First-principles data

Q: What does r²SCAN give for ThRh [Cmcm]?
A: The average net Bader charge per Th atom is 1.53 e and the average net Bader charge per Rh atom is -1.53 e.

Q: What does r²SCAN give for Au4Si [Im-3m]?
A: The average net Bader charge per Au atom is -0.24 e and the average net Bader charge per Si atom is 0.98 e.

Task: estimate the r²SCAN result for FePtP [P4/nmm].
Answer: average net Bader charge per Fe atom 0.44 e, average net Bader charge per Pt atom -0.19 e and average net Bader charge per P atom -0.25 e

Task: estimate the r²SCAN result for Sc2Co12Si7 [P-6].
Answer: average net Bader charge per Sc atom 1.65 e, average net Bader charge per Co atom -0.44 e and average net Bader charge per Si atom 0.29 e

Task: estimate the r²SCAN result for Ti10Ga6N [P-31m].
Answer: average net Bader charge per Ti atom 1.17 e, average net Bader charge per Ga atom -1.64 e and average net Bader charge per N atom -1.90 e

Task: estimate the r²SCAN result for BaIrCuAl5 [Imm2].
Answer: average net Bader charge per Ba atom 1.17 e, average net Bader charge per Ir atom -4.56 e, average net Bader charge per Cu atom -2.73 e and average net Bader charge per Al atom 1.22 e

Q: What does r²SCAN give for RbBa3BiO6 [R-3c]?
A: The average net Bader charge per Rb atom is 0.79 e, the average net Bader charge per Ba atom is 1.57 e, the average net Bader charge per Bi atom is 2.41 e and the average net Bader charge per O atom is -1.32 e.

Task: estimate the r²SCAN result for FePd5Te [P4/mmm].
Answer: average net Bader charge per Fe atom 0.85 e, average net Bader charge per Pd atom -0.22 e and average net Bader charge per Te atom 0.26 e

Q: What does r²SCAN give for Fe2CoNi8 [C2/m]?
A: The average net Bader charge per Fe atom is 0.47 e, the average net Bader charge per Co atom is 0.06 e and the average net Bader charge per Ni atom is -0.13 e.

Q: What does r2SCAN+U give for iron(III) fluoride (FeF3) [P6/mmm]?
A: The average net Bader charge per Fe atom is 2.19 e and the average net Bader charge per F atom is -0.73 e.

Task: estimate the r²SCAN result for Ba2ScPaO6 [Fm-3m].
Answer: average net Bader charge per Ba atom 1.59 e, average net Bader charge per Sc atom 2.11 e, average net Bader charge per Pa atom 2.87 e and average net Bader charge per O atom -1.36 e

Q: What does r²SCAN give for CrGeON [P4/mmm]?
A: The average net Bader charge per Cr atom is 1.46 e, the average net Bader charge per Ge atom is 1.42 e, the average net Bader charge per O atom is -1.36 e and the average net Bader charge per N atom is -1.52 e.

Task: estimate the r2SCAN+rVV10 result for LiPb2PaS5 [Cmc21].
Answer: average net Bader charge per Li atom 0.88 e, average net Bader charge per Pb atom 1.10 e, average net Bader charge per Pa atom 2.32 e and average net Bader charge per S atom -1.08 e

Task: estimate the r²SCAN result for Pd12Au3Ga [P4/mmm].
Answer: average net Bader charge per Pd atom -0.02 e, average net Bader charge per Au atom -0.16 e and average net Bader charge per Ga atom 0.72 e

Task: estimate the r2SCAN+rVV10 result for Rb2CaNpTe4 [P2/m].
Answer: average net Bader charge per Rb atom 0.78 e, average net Bader charge per Ca atom 1.47 e, average net Bader charge per Np atom 1.75 e and average net Bader charge per Te atom -1.19 e

Q: What does r2SCAN+U give for Cs2Cu3SnF12 [P21/c]?
A: The average net Bader charge per Cs atom is 0.95 e, the average net Bader charge per Cu atom is 1.45 e, the average net Bader charge per Sn atom is 2.82 e and the average net Bader charge per F atom is -0.76 e.